Computed values

## Co2 La2 Te1 in P63/mmc
r2SCAN meta-GGA results
formation energy per atom: -0.70 eV per atom

## Ga2 Y1 Zr2 in P4/mbm
r2SCAN meta-GGA results
imaginary dielectric function ε_2 (interband only) at 0.5 eV: 50
imaginary dielectric function ε_2 (interband only) at 0.75 eV: 49
imaginary dielectric function ε_2 (interband only) at 1 eV: 33
imaginary dielectric function ε_2 (interband only) at 1.25 eV: 26
imaginary dielectric function ε_2 (interband only) at 1.5 eV: 21
imaginary dielectric function ε_2 (interband only) at 2 eV: 12